Calculated properties

scandium indium nitride (Sc2InN3) (space group P-3m1, no. 164), at a pressure of 3 GPa | PET-OMat-S (machine-learned potential) | mean atomic volume: 11.8 Å^3/atom
hafnium titanium nitride (HfTiN2) (space group P4/mmm, no. 123) | PET-OMat-S (machine-learned potential) | elastic stiffness coefficient c44: 111.7 GPa | Poisson's ratio (Voigt–Reuss–Hill average): 0.271 | polycrystalline P-wave velocity: 6.772 km s⁻¹ | speed of sound (shear waves, polycrystal): 3.795 km s⁻¹ | Debye temperature ΘD from the average sound velocity: 569.3 K
Zn4Se3Te (space group P3m1, no. 156) | PBEsol | D_calc: 5.484 g/cm³ | average nearest-neighbor distance: 2.461 angstrom | cell length a: 4.054 angstrom | unit-cell edge length c: 13.32 angstrom | average of the 4 shortest interatomic distances from the Zn site: 2.489 angstrom
indium monosulfide (space group I4/mcm, no. 140) | LDA | formation enthalpy: -0.50 eV atom⁻¹; vs measured: InS (Pnnm): formation enthalpy = -0.6939 eV/atom (298 K)